TiTaC2 (space group R-3m), (11-20) surface, 7.7 Å film by WC → density of states within about 0.2 eV of the Fermi energy 0.341 states/eV per atom